Formula & Case & Method & Remark & Result \\
\hline
a-In-Zn-O (cation ratio In:Zn = 5:1) & O atom (bonded to 2 In and 2 Zn; 3.53 Å from the defect) at an O vacancy holding one H (charge +1; as H on metal; the missing O was bonded to 4 In; nearest metals In at 2.0 Å, In at 2.3 Å, In at 2.5 Å, In at 2.9 Å and Zn at 3.4 Å) & LAK on r2SCAN geometries & such values missed their lab check; a learned potential made the glass & NQCC C_Q for ¹⁷O 2.76 MHz \\
non-crystalline Ga$_2$O$_3$ & O atom (neighbours Ga at 1.90 Å (which has 4 O), Ga at 1.93 Å (4 O), Ga at 1.96 Å (5 O); 2.3 Å from the defect) at an O vacancy holding one H (charge +1; as H on metal; the missing O was bonded to 3 Ga; nearest metals Ga at 1.9 Å, Ga at 1.9 Å, Ga at 2.2 Å, Ga at 3.2 Å and Ga at 3.4 Å) & LAK on r2SCAN geometries & such values missed their lab check; a learned potential made the glass & NQCC C_Q for ¹⁷O 4.86 MHz; asymmetry parameter η of the electric field gradient tensor 0.28 \\
amorphous In-Ga-Zn oxide (In:Ga:Zn = 2:3:1) & O atom (bonded to 2 In and 2 Ga; 3.65 Å from the defect) at an O vacancy holding two H (charge +2; as one H on metal and a hydroxyl; the missing O was bonded to 1 In and 2 Ga; nearest metals Ga at 1.8 Å, In at 2.2 Å, Ga at 2.5 Å, Ga at 3.4 Å and Ga at 3.8 Å) & r²SCAN & such values missed their lab check; a learned potential made the glass; the sign means little, as η is near 1 & NQCC C_Q for ¹⁷O 2.52 MHz; asymmetry parameter η of the electric field gradient tensor 0.91 \\
a-In-Zn-O (cation ratio In:Zn = 2:1) & O atom (bonded to 4 In; 3.70 Å from the defect) at an O vacancy holding one H (charge +1; as H on metal; the missing O was bonded to 3 In and 1 Zn; nearest metals In at 2.3 Å, In at 2.4 Å, In at 2.4 Å, Zn at 2.7 Å and In at 2.9 Å) & r²SCAN & such values missed their lab check; a learned potential made the glass; the structure isn't a minimum in HSE06; includes a lasting rearrangement of the glass & NQCC C_Q for ¹⁷O 1.93 MHz; asymmetry parameter η of the electric field gradient tensor 0.46 \\